According to r2SCAN, Li3Tl2 (R-3m) has a cell volume per atom of 20 A^3/atom.
According to r2SCAN, cubic Fr2KSmF6 (#225) has a cell volume per atom of 22 A^3/atom.
According to r2SCAN, Cs2TaTe3O12 (R-3m) has a cell volume per atom of 15 A^3/atom.
At the r2SCAN level, ZrAgZn2 (Cmcm) shows a cell volume per atom of 17 A^3/atom.